Computed values

## Hf2TaB6 in P6/mmm
PET-MAD-S 1.6 (machine-learned potential) results
modulus of rigidity (Hill average): 211.2 GPa
Young's modulus E in the Hill approximation: 478.4 GPa
elastic modulus C11: 503.4 GPa
elastic modulus C12: 52.00 GPa
elastic modulus C13: 114.7 GPa
elastic modulus C33: 386.2 GPa

## Al₈As₃PSb₄ in C2, No. 5, +0.75% uniaxial strain along [010]
PBEsol results
electron effective mass: 0.32 m_0

## CaB2O4 in Cccm
HSE06 results
theoretical Eg^dir: 7.455 eV
median of the energy distribution of optical transitions: 15.65 eV

## Cl₆CsTa in R-3, No. 148
WC results
volume: 29.2 Å3/atom

## BeNa2GeO4 in I-4, on the lattice of BeAg2GeO4
PBEsol results
theoretical Eg^dir: 3.945 eV

## Cd₂SSe₃Sn in P1, No. 1
r2SCAN results
volume: 28.2 Å3/atom

## Li₆O₆U in R-3m, No. 166, +3% uniaxial strain along [1-100], other dimensions held
r2SCAN results
frequency of the lowest Γ-point optical mode (negative values denote imaginary frequencies): 72.25 cm-1
one-third of the trace of the high-frequency dielectric tensor: 3.023
n_avg (long-wavelength limit, mean over directions): 1.739

## Ga₈P₇Sb in I-42m, No. 121, +0.8% biaxial strain in the (001) plane
r2SCAN results
theoretical Eg: 1.48 eV

## Fe₃MnP₄ in Pmm2, No. 25
LDA results
volume: 10.7 Å3/atom

## vacancy-ordered double perovskite Rb2SeBr6 in Fm-3m, -1.2% uniaxial strain along [111]
LAK results
remark: doubtful
electron effective mass: 0.41 m_0

## B₃CHf₄ in Pm-3m, No. 221
BLYP results
electronic DOS in a window of about ±0.2 eV centered on the Fermi energy: 0.471 states/eV per atom

## Zr4Ru2NiGa in R-3m, +1.6% uniaxial strain along [0001], other dimensions held
PBEsol results
electronic DOS in a window of about ±0.2 eV centered on the Fermi energy: 0.794 states/eV per atom
strain energy: 2.459 meV atom⁻¹
stress along the uniaxial loading direction (positive for tension): 3.122 GPa